DFT results

* Mo₄Ti₅ (P-3m1, no. 164), (10-10) in-plane biaxial strain of -2.4%: r²SCAN c 7.754 Å, mass density 7.316 g/cm³, average nearest-neighbour interatomic distance 2.480 Å, distance from titanium to the closest atom in its first coordination shell 2.463 Å, maximum first-shell bond length around titanium 3.278 Å, out-of-plane strain normal to (10-10) 2.615 %
* carbon diselenide (CSe₂) (P4₂/mnm, no. 136), under 3 GPa pressure: HSE06+D3 relative volume change -30.60 %
* HfAgScS₄ (Imma, no. 74), -3% strain along [010], no Poisson relaxation: HSE average nearest-neighbour interatomic distance 2.493 Å, distance from hafnium to the closest atom in its first coordination shell 2.514 Å, maximum first-shell bond length around hafnium 2.544 Å
* Li3NbO4 (C2/m): optPBE-vdW B0 95 GPa
* rutile tungsten(IV) oxide (P4₂/mnm, no. 136), (100) in-plane biaxial strain of -0.5%: r²SCAN N(E) within ~0.2 eV of EF 0.289 states/eV per atom, strain energy 0.734 meV per atom, average in-plane stress (tensile positive) -1.938 GPa
* Cu₂Ni₅Ru (P-6m2, no. 187): MACE-MPA-0 (machine-learned potential) cell volume per atom 12 Å3/atom
* Bi₄CdPd₃Sr₂ (P-4m2, no. 115): GGA-PBEsol cell volume per atom 26 Å3/atom
* AlCa₂LiSe₄ (I-4, no. 82): GGA-PBEsol CBM effective mass 0.31 m_e